{"compound": "trigonal AgScSe2", "space_group": "P-3m1", "method": "HSE06+SOC", "undoped Seebeck coefficient (a, 900 K) [μV/K]": 145, "undoped Seebeck coefficient (c, 900 K) [μV/K]": 401}
{"compound": "monoclinic CdZnTeSe", "space_group": "Cc", "method": "r2SCAN and r2SCAN+rVV10", "highest polar longitudinal frequency [cm-1]": 229}